Q: What does DFT (r2SCAN) give for tetragonal Sc5ON4 (I4/m, #87)?
A: The cell volume per atom is 11.3 Å³/atom.

Q: What does r²SCANh give for tetragonal Cd7PtMg8Si16P32 (P-4, #81)?
A: The calculated band gap with SOC is 1.19 eV, the ρ_calc is 3.27 g/cc and the energy above the convex hull of competing phases is 27 meV atom⁻¹.

Task: estimate the DFT (r2SCAN) result for the (101) facet of orthorhombic Ru2ScB2 (Fddd, #70).
Answer: E_surf 2.11 J m⁻²

Task: estimate the r²SCAN+U result for BaFeO3 (R3m).
Answer: ρ_calc 6.08 g/cc and energy above the convex hull of competing phases -31 meV atom⁻¹
Experimentally, BaFeO3 (perovskite type) has a density of 6.303 g/cm³ (X-ray cell volume).

Task: estimate the DFT (r2SCAN) result for orthorhombic Bi2BaSe4 (Imma, #74).
Answer: heat of formation -0.94 eV atom⁻¹

Task: estimate the RPA, on RPBE's structures result for the (0001) facet of rhombohedral Cu2HfScAs3 (R3m, #160) (sites: 1).
Answer: OH adsorption energy E_ads calculated within the random-phase approximation (RPA) 1.15 eV

Q: What does r²SCAN+U give for triclinic TaScMn2O6 (P1, #1)?
A: The modulus of rigidity is 53 GPa and the Young's modulus is 142 GPa.

Task: estimate the DFT (r2SCAN) result for monoclinic ordered Ba0.5Ca0.5H2 (P2_1/m, #11).
Answer: ρ_calc 3.33 g/cc, energy above the convex hull of competing phases 46 meV atom⁻¹ and crystal binding energy relative to isolated atoms 2.85 eV atom⁻¹

Q: What does DFT (r2SCAN) give for orthorhombic Cu3Ba4Si (Amm2, #38)?
A: The magnetic moment is 0.00 μ_B/atom.

Task: estimate the r²SCAN+rVV10 result for Cd3TeS2 (P3m1).
Answer: magnetic moment 0.00 μ_B/atom

Q: What does DFT (r2SCAN) give for the (010) facet of triclinic CdNa8Sb2O10 (P-1, #2)?
A: The ionization energy is 3.82 eV.

Task: estimate the r²SCAN+rVV10 result for Cd2SiS4 (Pnma).
Answer: magnetic moment 0.00 μ_B/atom